Calculated properties

1. NbTi3O8 (C222, no. 21): DFT (PBEsol) (remark: doubtful) electronic DOS in a window of about ±0.4 eV centered on the Fermi energy 0.336 states/eV per atom